{"formula": "SSeSn", "sg": "#10", "xc": "PBE+D3(BJ)", "formation energy [eV per atom]": -0.45}
{"formula": "potassium tantalum niobium oxide (K2TaNbO6)", "sg": "#38", "case": "under biaxial strain of +1.5% in the (001) plane, other dimensions fixed", "xc": "GGA-PBEsol", "lowest optical phonon frequency at Γ (imaginary shown as negative) [1/cm]": -216.1, "ε_∞ (isotropic average)": 5.878, "n_∞ (orientational average)": 2.425, "experimental value": "KTa0.5Nb0.5O3 (alloy): refractive index = 2.275 (film, at 488 nm)"}